DFT-r2SCAN gives Ge₇Si in #115 a formation enthalpy of 0.0 eV atom⁻¹.
DFT-r2SCAN predicts that In2Ga2B4AsP7 in P1 (P1 order with 25% unlike pairs) has an average volume per atom of 17 Å³/atom.